Computed values

crystal; symmetry; case; functional; result
MgCrPt2; P4/mmm; (111) surface; r²SCAN; r²SCAN adsorption energy E_ads of molecularly adsorbed CO2 -0.89 eV
SeTe3W2; P63/mmc; -; HSE; "calculated minimum direct energy gap 1.24 eV; calculated E_g^SOC 0.96 eV"